* an O vacancy near the interface of amorphous HfO2 on amorphous InGa3Zn2O8, 5.8 Å into the amorphous HfO2 from interface 1, total charge +1, reaction: H in the O vacancy → the vacancy + H on a nearby anion: DFT (r2SCAN) (remark: one path at one site in one model; may include a change elsewhere in the stack; a lower spin state wasn't relaxed; only H's modes are counted; not checked against measurements) ZPE correction to the forward barrier (H) -0.066 eV, ZPE(TS) − ZPE(initial state), D isotope -0.047 eV, ΔZPE‡_rev (H) -0.192 eV, zero-point vibrational energy correction to the reverse activation barrier, deuterium isotope -0.136 eV, ZPE correction to the reaction energy (H) 0.126 eV, zero-point energy correction to the reaction energy, with deuterium 0.089 eV
* near-interface oxygen vacancy in a-HfO₂/a-In₂O₃, 2.0 Å into the amorphous HfO2 from interface 1, total charge +1, reaction: H in the O vacancy → the vacancy + H on a nearby anion: DFT (r2SCAN) (remark: one path at one site in one model; the products have a lower arrangement; only H's modes are counted; not checked against measurements) ZPE correction to the forward barrier (H) -0.068 eV, ZPE(TS) − ZPE(initial state), D isotope -0.048 eV, ΔZPE‡_rev (H) -0.186 eV, zero-point vibrational energy correction to the reverse activation barrier, deuterium isotope -0.131 eV, ZPE correction to the reaction energy (H) 0.118 eV, zero-point energy correction to the reaction energy, with deuterium 0.084 eV
* an O vacancy near the interface of amorphous SiO2 on amorphous InGaZnO4 (model 2), 6.6 Å into the amorphous InGaZnO4 from interface 1, total charge 0, reaction: the O vacancy + H2 → 2 H on its cations: DFT (r2SCAN) (remark: one path at one site in one model; only H's modes are counted; not checked against measurements) ZPE correction to the forward barrier (H) -0.066 eV, ZPE(TS) − ZPE(initial state), D isotope -0.047 eV, ΔZPE‡_rev (H) -0.040 eV, zero-point vibrational energy correction to the reverse activation barrier, deuterium isotope -0.028 eV, ZPE correction to the reaction energy (H) -0.027 eV, zero-point energy correction to the reaction energy, with deuterium -0.019 eV
* an O vacancy near the interface of amorphous Al2O3 on bixbyite In2O3(001), 1.2 Å into the amorphous Al2O3 from interface 1, total charge +2, reaction: H in the O vacancy + H on a nearby anion → the vacancy + H2: DFT (r2SCAN) (remark: one path at one site in one model; the reactants have a lower arrangement; only H's modes are counted; not checked against measurements) ZPE correction to the forward barrier (H) -0.151 eV, ZPE(TS) − ZPE(initial state), D isotope -0.107 eV, ΔZPE‡_rev (H) -0.053 eV, zero-point vibrational energy correction to the reverse activation barrier, deuterium isotope -0.038 eV, ZPE correction to the reaction energy (H) -0.098 eV, zero-point energy correction to the reaction energy, with deuterium -0.069 eV